Simulation summary

## BaIrRhO6 (P312), +0.5% uniaxial strain along [0001]
SevenNet-0 (machine-learned potential) results
lowest zone-centre optic mode frequency (negative when imaginary): 80.85 1/cm

## BrCl<sub>2</sub>Rb (R-3m)
vdW-DF2 results
electron effective mass: 1.12 m_e

## In3AlP2Sb2 (P3m1)
HISS results
electron effective mass: 0.11 m_e

## Al<sub>4</sub>As<sub>4</sub>InP (R3m)
GW (G0W0@r²SCAN) results
computed E<sub>g</sub> (direct): 1.956 eV

## O<sub>4</sub>PbZn<sub>2</sub> (Fd-3m)
r2SCAN meta-GGA results
length of lattice vector a: 8.797 Å
ρ: 7.843 g/cm3
average nearest-neighbor distance: 2.090 Å

## BaK<sub>2</sub>S<sub>2</sub>Se<sub>2</sub>Sn (C2)
DFT (PBEsol) results
remark: without LO-TO splitting
highest-frequency Γ mode without LO–TO splitting: 339 1/cm

## PtPdAl2 (Fm-3m)
PET-OMAD-S (machine-learned potential) results
longitudinal wave speed c<sub>L</sub> in a polycrystal: 4.701 km s⁻¹
polycrystalline transverse sound velocity: 2.085 km s⁻¹
elastic Debye temperature θ<sub>D</sub>: 289.5 K

## MgCdSTe (P3m1), +1% uniaxial strain along [0001], other dimensions held
DFT (PBEsol) results
remark: without LO-TO splitting
highest-frequency Γ mode without LO–TO splitting: 336 1/cm

## CrInO<sub>2</sub> (R-3m), +1.5% (11-20) biaxial strain, out-of-plane dimension fixed
MACE-MPA-0 (machine-learned potential) results
remark: without LO-TO splitting
highest-frequency Γ mode without LO–TO splitting: 550 1/cm

## IMgNSr (P6<sub>3</sub>mc)
DFT (PBEsol) results
elastic Debye temperature θ<sub>D</sub>: 278.1 K

## Pb<sub>6</sub>S<sub>5</sub> (C2/m), +1% equibiaxial strain in (001)
HISS results
strain energy E<sub>s</sub>: 0.896 meV atom⁻¹
mean biaxial stress (tension positive): 0.524 GPa

## Rh3Ag2Sb (P-3m1), -2.4% biaxial strain in the (0001) plane
r2SCAN meta-GGA results
remark: without LO-TO splitting
highest-frequency Γ mode without LO–TO splitting: 234 1/cm

## MoRu<sub>3</sub> (Pmm2)
PET-OMAD-S (machine-learned potential) results
volume per atom: 14 A^3/atom

## ordered AgSi<sub>0.5</sub>Sn<sub>0.5</sub> (P4/mmm)
HSE06 hybrid DFT results
computed band-gap energy: 0.0 eV

## LuO<sub>8</sub>Si<sub>2</sub>Ta (I-4m2)
r2SCAN meta-GGA results
volume per atom: 11 A^3/atom

## Cu<sub>3</sub>Ni (Fm-3m), in the unit cell of Cu<sub>3</sub>Al
DFT (PBEsol) results
density of states within about 0.2 eV of the Fermi energy: 0.447 states/eV per atom
average Fermi velocity: 5.491 10⁵ m/s
maximum spin magnetic moment on a single atom: 0.000 μ_B

## BiAlO3 (Cm)
HSE06 hybrid DFT results
computed E<sub>g</sub> (direct): 3.872 eV

## Pb<sub>3</sub>SeSn<sub>2</sub>Te<sub>4</sub> (R-3m)
HSE06 hybrid DFT results
computed band-gap energy: 0.7 eV

## GeS2 (Ibam)
rVV10 results
remark: without LO-TO splitting
highest-frequency Γ mode without LO–TO splitting: 420 1/cm

## Hf2Ru (P4/mmm), on the lattice of Ta2Ru
r2SCAN meta-GGA results
average nearest-neighbor distance: 2.744 Å
average Hf-site bond length (8 nearest neighbors): 2.809 Å

## AgCd<sub>3</sub>Pt<sub>6</sub> (Pm)
r2SCAN meta-GGA results
longitudinal wave speed c<sub>L</sub> in a polycrystal: 3.935 km s⁻¹
polycrystalline transverse sound velocity: 1.788 km s⁻¹
elastic Debye temperature θ<sub>D</sub>: 236.3 K

## MoPt<sub>6</sub>Zn (P4/mmm)
DFT (PBEsol) results
K<sub>0</sub>: 267 GPa

## BaGe<sub>2</sub>LaRh<sub>2</sub> (P4mm)
r2SCAN meta-GGA results
volume per atom: 24 A^3/atom

## Co4Pt (Immm)
WC results
density of states within about 0.2 eV of the Fermi energy: 1.117 states/eV per atom
spin polarization near E<sub>F</sub>: -68.33 %
maximum spin magnetic moment on a single atom: 1.762 μ_B

## Ga<sub>4</sub>HgSb<sub>4</sub>Te (R3m), ε_[11-20] = +2%, uniaxial
DFT (PBEsol) results
remark: without LO-TO splitting
highest-frequency Γ mode without LO–TO splitting: 214 1/cm

## Hf<sub>2</sub>Na<sub>2</sub>O<sub>5</sub> (C2/m), ε_[100] = +1.5%, uniaxial
PET-OMat-S (machine-learned potential) results
volume per atom: 17 A^3/atom

## AgZn2InO4 (I-42m)
SevenNet-0 (machine-learned potential) results
remark: without LO-TO splitting
highest-frequency Γ mode without LO–TO splitting: 529 1/cm

## YScIn2N4 (C2/m)
DFT (PBEsol) results
elastic Debye temperature θ<sub>D</sub>: 531.4 K

## AsB<sub>2</sub>P (R3m), 1/1 superlattice
DFT-LDA results
computed band-gap energy: 1.0 eV

## ScPt2Cd (I-4m2), on the lattice of ScPt2In
r2SCAN meta-GGA results
average nearest-neighbor distance: 2.824 Å
average Cd-site bond length (12 nearest neighbors): 2.911 Å

## PtSe (R3m), +3% equibiaxial strain in (0001)
r2SCAN meta-GGA results
density of states within about 0.2 eV of the Fermi energy: 0.476 states/eV per atom
strain energy E<sub>s</sub>: 18.85 meV atom⁻¹
mean biaxial stress (tension positive): 4.897 GPa

## As<sub>4</sub>In<sub>4</sub>MgSe (R3m)
PET-OMAD-S+D3(BJ) (machine-learned potential) results
remark: without LO-TO splitting
highest-frequency Γ mode without LO–TO splitting: 317 1/cm